Compound & Symmetry & Method & Wavenumber of the highest-lying longitudinal polar phonon [1/cm] \\
\hline
Ca3Cu2O4Cl2 & No. 139 & r²SCAN and HSE06 & 690 \\